First-principles data

Fe3 Y2 (Cmce, no. 64) was studied in r2SCAN, where its principal EFG component V<sub>zz</sub> at the Y site equals 5.06 ×10²¹ V/m² and its EFG asymmetry (Y) equals 0.58.
Within r2SCAN, Cr2 S3 (R-3c, no. 167) is found to have a principal EFG component V<sub>zz</sub> at the Cr site of 0.196 ×10²¹ V/m², an EFG asymmetry (Cr) of 0.00, a size of the Cr NMR quadrupolar coupling C<sub>Q</sub> of 0.709 MHz, a highest nuclear quadrupole resonance frequency of chromium of 0.355 MHz, a principal EFG component V<sub>zz</sub> at the S site of -4.48 ×10²¹ V/m² and an EFG asymmetry (S) of 0.01.